Calculated properties

formula	space group	system	functional	lattice constant a [Å]	cell parameter along the c axis [Å]	doped-site bond distance d$_{avg}$, averaged over the 4 nearest neighbours [Å]	volume change per atom [%]
Zn$_{3}$Al$_{2}$Se$_{6}$	No. 146	In incorporated on the Zn sublattice, 16.7% In substitution	DFT (r2SCAN)	6.981	19.62	2.752	4.408